Computed values

Compound; Symmetry; Functional; Remark; Magnetization M [μB per atom]
PbIn32Sn8S31; No. 146; DFT (r2SCAN); -; 0.00
ordered Ge0.125Si0.875; No. 51; DFT (r2SCAN); -; 0.00
PrLuO3 perovskite; -; DFT (r2SCAN); 4f moments left out; 0.00
YSnO2F; No. 129; DFT (r2SCAN); -; 0.00